PBEsol+DMFT predicts that L10 CoPt has a largest screened d-shell local moment in the paramagnetic phase of 1.413 μB and a largest instantaneous d-shell magnetic moment of 1.850 μB.
DFT-r2SCAN predicts that the point defect Cd_{Hg} in Cu2HgSnSTe3 in No. 8 (1/4 substitution) has a unit-cell parameter a of 8.601 Å, a length of lattice vector b of 8.625 Å, a c lattice constant of 7.345 Å, a mean dopant–neighbour distance over the 4 closest atoms of 2.771 Å and a relative change in volume per atom of -0.086 %.
DFT-HSE06 gives a neutral Ga-on-In antisite (site 4 of 7) in In7GaP7Sb in Cm (32-atom cell) a calculated largest gap near EF of 0.711 eV and a calculated energy gap between occupied and unoccupied states of 0.711 eV.
DFT-HSE06 gives the neutral point defect Va_{S} (site 1 of 6) in CdHgZn4S6 (cadmium mercury zinc sulfide) in No. 156 (36-atom supercell, referenced to the pure elements) (remark: doubtful: it includes the strain energy of another functional's geometry) a defect formation energy of 1.03 eV.